Calculated properties

DFT-r2SCAN predicts that Am2Ta2O7 (space group Fd-3m) has a N(EF) with SOC of 0.61 per eV per atom.

DFT-r2SCAN gives Ba5Pt2 (space group C2/c) a N(EF) with SOC of 0.72 per eV per atom.

DFT-r2SCAN predicts that Ca2IrGa2 (space group C2/c) has a N(EF) with SOC of 0.62 per eV per atom.

DFT-r2SCAN gives MgHfPt4Zn2 (space group P4/mmm) a N(EF) with SOC of 0.28 per eV per atom and a cohesive energy per atom with spin-orbit coupling (SOC) of 4.74 eV/atom.

DFT-r2SCAN gives ZrTaOs (space group Imma) a N(EF) with SOC of 0.70 per eV per atom and a cohesive energy per atom with spin-orbit coupling (SOC) of 7.43 eV/atom.

DFT-r2SCAN gives Li4Au2PbGe (space group P-4m2) a N(EF) with SOC of 0.24 per eV per atom.

DFT-r2SCAN gives ordered BaMg0.5Zn1.5Pt2 (space group P-4m2) a N(EF) with SOC of 0.29 per eV per atom.

r2SCAN+rVV10 gives Tl3AgU2Te6 (space group C2/m) a N(EF) with SOC of 0.20 per eV per atom.

DFT-r2SCAN gives anti-ThCr2Si2-type Ce2BiO2 (space group I4/mmm) a N(EF) with SOC of 0.89 per eV per atom.

DFT-r2SCAN predicts that Au4In3Sn3 (space group P3m1) has a N(EF) with SOC of 0.33 per eV per atom.

r2SCAN+rVV10 predicts that K3U3VSe8 (space group R-3m) has a N(EF) with SOC of 0.27 per eV per atom.

DFT-r2SCAN predicts that Ce2AcPt4 (space group Immm) has a N(EF) with SOC of 1.34 per eV per atom.

DFT-r2SCAN gives Ra3Re2O9 (space group R-3m) a N(EF) with SOC of 0.27 per eV per atom.

DFT-r2SCAN gives PtAu2Sn4 (space group C2/m) a N(EF) with SOC of 0.34 per eV per atom.

DFT-r2SCAN predicts that TiNbIrPt (space group Pmmm) has a N(EF) with SOC of 0.92 per eV per atom and a cohesive energy per atom with spin-orbit coupling (SOC) of 6.39 eV/atom.

DFT-r2SCAN predicts that Zr10CrSb5 (space group I422) has a N(EF) with SOC of 0.68 per eV per atom.

DFT-r2SCAN predicts that Mn2Pd8Te (space group Immm) has a N(EF) with SOC of 0.36 per eV per atom.

DFT-r2SCAN predicts that FeCoPt (space group P63/mmc) has a N(EF) with SOC of 0.25 per eV per atom and a cohesive energy per atom with spin-orbit coupling (SOC) of 4.97 eV/atom.

DFT-r2SCAN predicts that RhPt9Al2 (space group P4/mmm) has a N(EF) with SOC of 0.97 per eV per atom and a cohesive energy per atom with spin-orbit coupling (SOC) of 5.35 eV/atom.

DFT-r2SCAN predicts that YSc2Ir (space group Pnma) has a N(EF) with SOC of 0.96 per eV per atom and a cohesive energy per atom with spin-orbit coupling (SOC) of 5.25 eV/atom.

DFT-r2SCAN gives Ta6Nb5Al (space group Immm) a N(EF) with SOC of 1.15 per eV per atom and a cohesive energy per atom with spin-orbit coupling (SOC) of 6.74 eV/atom.

DFT-r2SCAN gives BaPt2Ge2 (space group Cmcm) a N(EF) with SOC of 0.27 per eV per atom.

DFT-r2SCAN gives Sr2Rh4GeSb3 (space group P-4m2) a N(EF) with SOC of 0.62 per eV per atom.

DFT-r2SCAN gives Sc2Au6In (space group C2/m) a N(EF) with SOC of 0.32 per eV per atom.

DFT-r2SCAN predicts that La4AuGa3 (space group Pmm2) has a N(EF) with SOC of 0.82 per eV per atom.

r2SCAN+rVV10 predicts that Ag2BiSnTe4 (space group P2/m) has a N(EF) with SOC of 0.22 per eV per atom.

DFT-r2SCAN predicts that Fe2Pd8Au (space group Immm) has a N(EF) with SOC of 0.49 per eV per atom.

DFT-r2SCAN predicts that LaYAu2 (space group P4/mmm) has a N(EF) with SOC of 0.57 per eV per atom.

DFT-r2SCAN predicts that Ni3Ir2Ga3 (space group Cmmm) has a N(EF) with SOC of 0.53 per eV per atom.

r2SCAN+rVV10 gives Cs2YbCuCl6 (space group Fm-3m) a N(EF) with SOC of 0.57 per eV per atom.

DFT-r2SCAN predicts that ordered Hf0.5Ti0.5As (space group P-3m1) has a N(EF) with SOC of 0.64 per eV per atom.

DFT-r2SCAN predicts that Fe5Sb2 (space group Ibam) has a N(EF) with SOC of 0.48 per eV per atom.